Relaxed structures from a DFT study of the etch step NF3(g) → F (on 1 W) + NF2 (on 1 O) (NF3 breaking its N-F bond) on bare monoclinic WO3(001)

They can include metastable forms and reference structures, such as a clean host or a free molecule. Learned potentials proposed many of the starting structures, and made any amorphous part.

A slab (F3NO96W32), relaxed in r2SCAN+rVV10 with the first 64 atoms held:
132
Lattice="10.4162 0 0 -0.0416 10.4161 0 0 0 30" pbc="T T F"
O 4.424 1.112 6
O 9.318 1.441 6.007
O 9.612 6.32 6
O 4.089 6.649 6.007
W 4.149 1.048 7.661
W 9.277 1.123 7.662
O 8.126 4.812 7.746
O 2.88 4.854 7.699
W 4.048 6.331 7.662
W 9.336 6.256 7.661
O 2.897 10.02 7.746
O 8.067 10.062 7.699
O 2.665 2.281 7.782
O 5.561 5.127 7.781
O 7.852 7.489 7.782
O 0.332 10.335 7.781
O 7.856 2.3 8.171
O 0.109 2.528 8.24
O 5.28 2.561 8.194
O 0.368 5.108 8.168
O 2.628 7.508 8.171
O 5.297 7.737 8.24
O 0.051 7.769 8.194
O 5.555 10.316 8.168
W 1.564 3.659 8.407
W 6.673 3.763 8.408
W 6.751 8.867 8.407
W 1.444 8.971 8.408
O 9.296 0.739 9.964
O 3.805 1.02 9.976
O 4.067 5.947 9.964
O 8.992 6.228 9.976
O 1.916 3.687 10.095
O 6.723 4.072 10.104
O 7.103 8.895 10.095
O 1.494 9.28 10.104
W 4.215 0.994 11.665
W 9.344 1.102 11.664
O 0.459 2.131 11.727
O 5.624 2.179 11.666
O 8.207 2.538 11.728
O 0.05 4.708 11.725
W 9.402 6.202 11.665
W 4.115 6.31 11.664
O 5.646 7.339 11.727
O 0.395 7.387 11.666
O 2.979 7.746 11.728
O 5.237 9.916 11.725
O 3.039 2.491 12.233
O 5.211 4.751 12.222
O 2.626 5.152 12.223
O 8.226 7.699 12.233
O -0.018 9.959 12.222
O 7.813 10.36 12.223
W 1.601 3.622 12.293
W 6.707 3.693 12.293
O 7.883 5.107 12.284
W 6.788 8.83 12.293
W 1.478 8.902 12.293
O 2.654 10.315 12.284
O 4.554 1.029 13.857
O 9.432 1.367 13.868
O 9.741 6.237 13.857
O 4.203 6.575 13.868
O 6.734 3.257 13.978
O 1.207 3.592 13.989
O 1.507 8.465 13.977
O 6.393 8.8 13.988
W 9.462 0.925 15.55
W 4.152 0.988 15.551
O 2.723 2.133 15.617
O 3.068 4.723 15.572
O 8.32 4.673 15.612
O 5.739 5.09 15.641
W 4.233 6.138 15.556
W 9.338 6.196 15.55
O 7.91 7.34 15.618
O 3.093 9.882 15.616
O 8.255 9.925 15.556
O 0.514 10.297 15.627
O 7.964 2.084 16.103
O 5.292 2.495 16.127
O 0.487 5.129 16.114
O 2.735 7.298 16.105
O 0.064 7.702 16.126
O 5.678 10.341 16.112
O 0.128 2.448 16.174
W 6.818 3.514 16.18
W 1.539 3.623 16.178
O 5.318 7.662 16.174
W 1.586 8.725 16.182
W 6.729 8.835 16.18
O 9.446 0.557 17.728
O 3.846 0.917 17.749
O 9.029 6.129 17.746
O 4.217 5.815 17.758
O 1.938 3.593 17.87
O 6.893 3.868 17.881
O 7.135 8.816 17.871
O 1.651 9.085 17.884
W 9.504 0.857 19.426
W 4.191 0.953 19.439
W 9.377 6.164 19.435
W 4.28 6.075 19.467
O 5.664 2.058 19.607
O 0.429 7.28 19.601
O 0.488 2.044 19.655
O 8.335 2.333 19.682
O 0.136 4.701 19.69
O 5.691 7.258 19.669
O 3.095 7.546 19.707
O 5.33 9.905 19.698
O 5.368 4.656 20.01
O 0.134 9.895 20.045
O 3.107 2.346 20.054
O 2.792 5.019 20.059
O 8.041 4.99 20.148
O 8.298 7.562 20.055
O 7.994 10.247 20.088
W 6.899 3.489 20.17
W 1.609 3.57 20.174
W 1.661 8.703 20.179
W 6.806 8.787 20.181
O 2.817 10.193 20.156
O 6.838 3.189 21.83
O 1.359 3.51 21.842
O 1.581 8.398 21.837
O 6.562 8.729 21.85
N 4.417 6.266 22.111
F 5.664 5.99 22.596
F 4.111 7.456 22.696
F 3.624 5.378 22.781

A slab (F3NO96W32), relaxed in r2SCAN+rVV10 with the first 64 atoms held:
132
Lattice="10.4162 0 0 -0.0416 10.4161 0 0 0 30" pbc="T T F"
O 4.424 1.112 6
O 9.318 1.441 6.007
O 9.612 6.32 6
O 4.089 6.649 6.007
W 4.149 1.048 7.661
W 9.277 1.123 7.662
O 8.126 4.812 7.746
O 2.88 4.854 7.699
W 4.048 6.331 7.662
W 9.336 6.256 7.661
O 2.897 10.02 7.746
O 8.067 10.062 7.699
O 2.665 2.281 7.782
O 5.561 5.127 7.781
O 7.852 7.489 7.782
O 0.332 10.335 7.781
O 7.856 2.3 8.171
O 0.109 2.528 8.24
O 5.28 2.561 8.194
O 0.368 5.108 8.168
O 2.628 7.508 8.171
O 5.297 7.737 8.24
O 0.051 7.769 8.194
O 5.555 10.316 8.168
W 1.564 3.659 8.407
W 6.673 3.763 8.408
W 6.751 8.867 8.407
W 1.444 8.971 8.408
O 9.296 0.739 9.964
O 3.805 1.02 9.976
O 4.067 5.947 9.964
O 8.992 6.228 9.976
O 1.916 3.687 10.095
O 6.723 4.072 10.104
O 7.103 8.895 10.095
O 1.494 9.28 10.104
W 4.215 0.994 11.665
W 9.344 1.102 11.664
O 0.459 2.131 11.727
O 5.624 2.179 11.666
O 8.207 2.538 11.728
O 0.05 4.708 11.725
W 9.402 6.202 11.665
W 4.115 6.31 11.664
O 5.646 7.339 11.727
O 0.395 7.387 11.666
O 2.979 7.746 11.728
O 5.237 9.916 11.725
O 3.039 2.491 12.233
O 5.211 4.751 12.222
O 2.626 5.152 12.223
O 8.226 7.699 12.233
O -0.018 9.959 12.222
O 7.813 10.36 12.223
W 1.601 3.622 12.293
W 6.707 3.693 12.293
O 7.883 5.107 12.284
W 6.788 8.83 12.293
W 1.478 8.902 12.293
O 2.654 10.315 12.284
O 4.554 1.029 13.857
O 9.432 1.367 13.868
O 9.741 6.237 13.857
O 4.203 6.575 13.868
O 6.734 3.257 13.978
O 1.207 3.592 13.989
O 1.507 8.464 13.977
O 6.393 8.8 13.988
W 9.463 0.924 15.55
W 4.153 0.988 15.551
O 2.723 2.133 15.618
O 3.068 4.722 15.572
O 8.321 4.672 15.611
O 5.74 5.09 15.639
W 4.235 6.137 15.556
W 9.339 6.195 15.55
O 7.909 7.34 15.618
O 3.093 9.882 15.615
O 8.256 9.925 15.555
O 0.514 10.296 15.626
O 7.964 2.083 16.104
O 5.293 2.495 16.126
O 0.488 5.129 16.114
O 2.736 7.298 16.107
O 0.064 7.702 16.126
O 5.679 10.341 16.112
O 0.128 2.448 16.174
W 6.819 3.513 16.179
W 1.539 3.623 16.179
O 5.318 7.662 16.174
W 1.588 8.724 16.182
W 6.729 8.835 16.179
O 9.446 0.556 17.727
O 3.848 0.915 17.75
O 9.029 6.127 17.744
O 4.219 5.814 17.758
O 1.938 3.592 17.871
O 6.893 3.87 17.88
O 7.134 8.816 17.871
O 1.651 9.087 17.883
W 9.503 0.857 19.425
W 4.194 0.954 19.439
W 9.381 6.164 19.432
W 4.279 6.074 19.467
O 5.665 2.059 19.604
O 0.43 7.28 19.593
O 0.487 2.043 19.655
O 8.334 2.333 19.677
O 0.136 4.699 19.688
O 5.69 7.257 19.671
O 3.095 7.546 19.702
O 5.33 9.904 19.702
O 5.368 4.656 20.013
O 0.133 9.894 20.043
O 3.106 2.344 20.055
O 2.792 5.017 20.058
O 8.043 4.99 20.148
O 8.3 7.561 20.052
O 7.994 10.246 20.088
W 6.901 3.492 20.169
W 1.609 3.568 20.173
W 1.662 8.705 20.176
W 6.808 8.785 20.181
O 2.818 10.192 20.158
O 6.841 3.188 21.828
O 1.358 3.51 21.842
O 1.579 8.395 21.833
O 6.568 8.725 21.851
N 4.399 6.278 22.113
F 5.636 5.981 22.612
F 4.114 7.48 22.684
F 3.582 5.413 22.784

A slab (F3NO96W32), relaxed in r2SCAN+rVV10 with the first 64 atoms held:
132
Lattice="10.4162 0 0 -0.0416 10.4161 0 0 0 30" pbc="T T F"
O 4.424 1.112 6
O 9.318 1.441 6.007
O 9.612 6.32 6
O 4.089 6.649 6.007
W 4.149 1.048 7.661
W 9.277 1.123 7.662
O 8.126 4.812 7.746
O 2.88 4.854 7.699
W 4.048 6.331 7.662
W 9.336 6.256 7.661
O 2.897 10.02 7.746
O 8.067 10.062 7.699
O 2.665 2.281 7.782
O 5.561 5.127 7.781
O 7.852 7.489 7.782
O 0.332 10.335 7.781
O 7.856 2.3 8.171
O 0.109 2.528 8.24
O 5.28 2.561 8.194
O 0.368 5.108 8.168
O 2.628 7.508 8.171
O 5.297 7.737 8.24
O 0.051 7.769 8.194
O 5.555 10.316 8.168
W 1.564 3.659 8.407
W 6.673 3.763 8.408
W 6.751 8.867 8.407
W 1.444 8.971 8.408
O 9.296 0.739 9.964
O 3.805 1.02 9.976
O 4.067 5.947 9.964
O 8.992 6.228 9.976
O 1.916 3.687 10.095
O 6.723 4.072 10.104
O 7.103 8.895 10.095
O 1.494 9.28 10.104
W 4.215 0.994 11.665
W 9.344 1.102 11.664
O 0.459 2.131 11.727
O 5.624 2.179 11.666
O 8.207 2.538 11.728
O 0.05 4.708 11.725
W 9.402 6.202 11.665
W 4.115 6.31 11.664
O 5.646 7.339 11.727
O 0.395 7.387 11.666
O 2.979 7.746 11.728
O 5.237 9.916 11.725
O 3.039 2.491 12.233
O 5.211 4.751 12.222
O 2.626 5.152 12.223
O 8.226 7.699 12.233
O -0.018 9.959 12.222
O 7.813 10.36 12.223
W 1.601 3.622 12.293
W 6.707 3.693 12.293
O 7.883 5.107 12.284
W 6.788 8.83 12.293
W 1.478 8.902 12.293
O 2.654 10.315 12.284
O 4.554 1.029 13.857
O 9.432 1.367 13.868
O 9.741 6.237 13.857
O 4.203 6.575 13.868
O 6.74 3.254 13.977
O 1.202 3.589 13.988
O 1.51 8.462 13.977
O 6.39 8.797 13.988
W 9.463 0.919 15.55
W 4.153 0.989 15.55
W 4.234 6.128 15.55
O 2.721 2.13 15.609
O 3.066 4.718 15.552
O 8.322 4.674 15.62
O 5.743 5.085 15.623
W 9.342 6.198 15.554
O 7.913 7.342 15.619
O 3.094 9.88 15.612
O 8.251 9.927 15.552
O 0.513 10.293 15.623
O 7.968 2.085 16.113
O 5.294 2.493 16.119
O 0.49 5.125 16.117
O 2.742 7.293 16.115
O 0.071 7.701 16.124
O 5.674 10.337 16.11
O 0.131 2.442 16.183
W 6.821 3.513 16.179
W 1.539 3.618 16.176
O 5.32 7.651 16.181
W 1.596 8.722 16.18
W 6.724 8.83 16.178
O 9.444 0.538 17.733
O 3.842 0.927 17.747
O 4.222 5.75 17.733
O 9.041 6.14 17.751
O 1.966 3.592 17.863
O 6.871 3.874 17.881
O 7.13 8.824 17.869
O 1.659 9.097 17.878
W 9.505 0.848 19.429
W 4.189 0.958 19.437
W 4.279 6.06 19.429
W 9.396 6.169 19.441
O 0.479 2.044 19.64
O 5.644 2.085 19.612
O 0.16 4.692 19.609
O 0.434 7.299 19.567
O 5.663 7.263 19.641
O 8.319 2.318 19.672
O 3.094 7.528 19.677
O 5.336 9.923 19.688
O 8.275 7.559 20.021
O 3.089 2.338 20.067
O 5.373 4.693 20.063
O 2.809 5.022 20.094
O 8.051 4.974 20.121
O 0.143 9.894 20.056
O 7.997 10.234 20.109
W 6.903 3.492 20.17
W 1.606 3.576 20.159
W 1.674 8.699 20.172
W 6.802 8.78 20.175
O 2.827 10.186 20.155
O 6.872 3.193 21.832
O 1.296 3.533 21.82
O 1.615 8.374 21.827
O 6.535 8.691 21.839
F 9.904 6.195 21.921
N 9.246 5.169 22.739
F 8.102 5.818 23.075
F 9.982 5.257 23.867
